Simulation summary

formula, symmetry, system, theory, remark, vacancy-induced change in total magnetic moment [Bohr magnetons]
As5BrSr8, No. 82, neutral vacant Sr site, r2SCAN+rVV10, -, 1.09
Se5SiTb5, No. 12, neutral vacant Se site, r2SCAN+rVV10, 4f moments left out, 0.00